{"compound": "C28H28O2P2", "space_group": "#2", "method": "r2SCAN+rVV10", "ΔE(VB1–VB2) [eV]": 0.00}
{"compound": "TiMnSn", "space_group": "#194", "method": "r2SCAN meta-GGA", "Re(ε) at 633 nm": 4.6, "ε2 at 633 nm": 17}